DFT results

tetragonal Ir4Ti3Zr (P4/mmm, no. 123) by r²SCAN -> mean Bader basin volume (Zr) 12.7 Å³, mean Bader basin volume (Ti) 9.1 Å³, mean Bader basin volume (Ir) 21.3 Å³
hexagonal GaPd2Ca (P63/mmc, no. 194) by r²SCAN -> plasma frequency 6.09 eV, rms Fermi velocity 8.50 ×10⁵ m/s, resistivity times mean free path 11.6 ×10⁻¹⁶ Ω m², lowest plasma frequency 4.79 eV, highest plasma frequency 6.64 eV, resistivity times mean free path along best axis 9.92 ×10⁻¹⁶ Ω m²
tetragonal IrCeGe3 (I4mm, no. 107) by r²SCAN -> states at Fermi level with spin-orbit coupling 0.29 per eV per atom
CrFe2Ni5 (I4/mmm) by r²SCAN -> log moment slope with log volume 0.73, hydrostatic bulk modulus 191 GPa